We ran r2SCAN on B-niobium(V) oxide (space group C2/c, No. 15) and found that its largest principal value of the r2SCAN BTE lattice thermal conductivity tensor at 600 K is 4.58 W/m-K.
We ran r2SCAN on Rb4Pt3S5 (space group Fmmm, No. 69) (temperature: 600) and found that its largest principal value of the r2SCAN BTE lattice thermal conductivity tensor at 600 K is 1.01 W/m-K, its mean κ_lat at 600 K with no phonon–isotope scattering (r2SCAN phonon BTE) is 0.62 W/m-K, its 4-phonon to total scattering rate ratio for heat-carrying modes (phonon BTE, r2SCAN, 600 K) is 20.8 %, its r2SCAN BTE mean free path Λ50 at 50% thermal conductivity accumulation at 600 K is 4.8 nm, its r2SCAN-BTE κl ∥ a at 600 K is 0.51 W/m-K and its r2SCAN lattice thermal conductivity κL in the b direction at 600 K from the phonon Boltzmann equation is 1.01 W/m-K.